{"compound": "Ga2Te4Zn", "space_group": "P-42m", "method": "r2SCAN", "formation energy [eV per atom]": -0.46}
{"compound": "InSb2Se4Cl", "space_group": "C2/m", "method": "r2SCAN+rVV10", "formation energy [eV per atom]": -0.54}
{"compound": "HfSSe", "space_group": "F-43m", "method": "r2SCAN", "formation energy [eV per atom]": -1.67}
{"compound": "Bi10In13K4", "space_group": "I-43m", "method": "r2SCAN+rVV10", "formation energy [eV per atom]": -0.19}
{"compound": "WC-type MoN", "method": "r2SCAN", "formation energy [eV per atom]": -0.41, "lab value": "MoN (phase not stated): formation enthalpy -17 kcal/mol"}
{"compound": "ClGeZn", "space_group": "P-3m1", "method": "r2SCAN+rVV10", "formation energy [eV per atom]": -0.61}
{"compound": "Na2(NO3)Cl", "space_group": "Pnma", "method": "r2SCAN+rVV10", "formation energy [eV per atom]": -1.35}
{"compound": "Ag2CaMg", "space_group": "Fm-3m", "method": "PBEsol", "formation energy [eV per atom]": -0.25}